Simulation summary

When Ge<sub>7</sub>Si<sub>5</sub> (#5) is calculated with DFT (PBEsol), the calculated band gap is 0.44 eV.